First-principles data

Ba3GdInS6 in R-3c was studied in r2SCAN+rVV10 and HSE06, where its centre of the most intense infrared absorption band equals 178 1/cm, its highest infrared intensity among the vibrational modes equals 1516 km/mol, its total infrared intensity equals 4648 km/mol and its largest ω_LO among the polar modes equals 306 1/cm.
Within r2SCAN+U, IrV₃O₉ (iridium vanadium oxide) in C2/c, #15 is found to have a centre of the most intense infrared absorption band of 796 1/cm, a highest infrared intensity among the vibrational modes of 5022 km/mol, a total infrared intensity of 21594 km/mol and a largest ω_LO among the polar modes of 976 1/cm.
MnSeO₃ in P2₁/c, #14 was studied in r2SCAN+U and HSE06, where its centre of the most intense infrared absorption band equals 650 1/cm, its highest infrared intensity among the vibrational modes equals 515 km/mol, its total infrared intensity equals 2666 km/mol and its largest ω_LO among the polar modes equals 851 1/cm.
AlPS₄ in I222, #23 was studied in r2SCAN+rVV10 and r2SCAN, where its centre of the most intense infrared absorption band equals 446 1/cm, its highest infrared intensity among the vibrational modes equals 1477 km/mol, its total infrared intensity equals 2070 km/mol and its largest ω_LO among the polar modes equals 600 1/cm.
Within r2SCAN+rVV10 and r2SCAN, La3AgSnSe7 in P63 is found to have a centre of the most intense infrared absorption band of 145 1/cm, a highest infrared intensity among the vibrational modes of 1462 km/mol, a total infrared intensity of 2931 km/mol and a largest ω_LO among the polar modes of 270 1/cm.
Ni₂ScAsO₆ in R3, #146 was studied in r2SCAN+U and HSE06, where its centre of the most intense infrared absorption band equals 439 1/cm, its highest infrared intensity among the vibrational modes equals 2129 km/mol, its total infrared intensity equals 7963 km/mol and its largest ω_LO among the polar modes equals 738 1/cm.
Within r2SCAN, ScHfTaO₆ (scandium hafnium tantalum oxide) in P4₂nm, #102 is found to have a centre of the most intense infrared absorption band of 277 1/cm, a highest infrared intensity among the vibrational modes of 3819 km/mol, a total infrared intensity of 13086 km/mol and a largest ω_LO among the polar modes of 812 1/cm.
Within r2SCAN, Mg₂GaSbO₆ in R3, #146 is found to have a centre of the most intense infrared absorption band of 501 1/cm, a highest infrared intensity among the vibrational modes of 1462 km/mol, a total infrared intensity of 6874 km/mol and a largest ω_LO among the polar modes of 753 1/cm.
Within r2SCAN and HSE06, Eu2HoTaO6 in P21/c is found to have a centre of the most intense infrared absorption band of 258 1/cm, a highest infrared intensity among the vibrational modes of 1786 km/mol, a total infrared intensity of 10703 km/mol and a largest ω_LO among the polar modes of 676 1/cm.
SrPt(PO₄)₂ in C2/c, #15 was studied in r2SCAN, where its centre of the most intense infrared absorption band equals 886 1/cm, its highest infrared intensity among the vibrational modes equals 3281 km/mol, its total infrared intensity equals 9841 km/mol and its largest ω_LO among the polar modes equals 1195 1/cm.
Within r2SCAN, PtAlTaO₆ (platinum aluminum tantalum oxide) in P4₂nm, #102 is found to have a centre of the most intense infrared absorption band of 562 1/cm, a highest infrared intensity among the vibrational modes of 2754 km/mol, a total infrared intensity of 9845 km/mol and a largest ω_LO among the polar modes of 830 1/cm.
Within r2SCAN, La₃WO₆(BO₃) in P6₃, #173 is found to have a centre of the most intense infrared absorption band of 1285 1/cm, a highest infrared intensity among the vibrational modes of 2476 km/mol, a total infrared intensity of 13905 km/mol and a largest ω_LO among the polar modes of 1321 1/cm.